DFT results

Q: What does GGA-PBEsol give for MnCoPd3Pt3 (P-4m2) (in the MnCoPd3Ni3 lattice)?
A: The DOS near EF (about ±0.2 eV) is 1.179 states/eV per atom, the near-EF spin polarization is -24.00 % and the maximum local spin moment is 3.373 μ_B.